First-principles data

Within HSE06, substitutional S on the Cl site (S<sub>Cl</sub>) in Hg<sub>2</sub>P<sub>3</sub>Cl in C2/c is found to have a (+1/-1) thermodynamic transition level above the valence band edge of 0.81 eV and a (+1/-1) thermodynamic transition level below the conduction band edge of 0.93 eV. A vacancy on the Sr sublattice (V<sub>Sr</sub>) in Hf<sub>4</sub>CaSr<sub>3</sub>O<sub>12</sub> in Pm (at (0.5, 0.5, 0.44) on the 1b Wyckoff position) was studied in r2SCAN with HSE06 band edges, where its photoluminescence linewidth at 300 K for recombination of a conduction-band electron with the defect in charge state -1 equals 0.67 eV.